compound, space group, case, functional, remark, total magnetic moment per atom [Bohr magnetons per atom], expt.
BiFeO3, R3c, "-1.5% biaxial strain in the (0001) plane, other dimensions held", DFT-PBEsol, not the ground state, 0.60, "BiFeO3 (perovskite): saturation moment per atom 0.01 μB (in a saturating field, 5 K, weak ferromagnetism of canted antiferromagnet, epitaxial film, SQUID magnetometry)"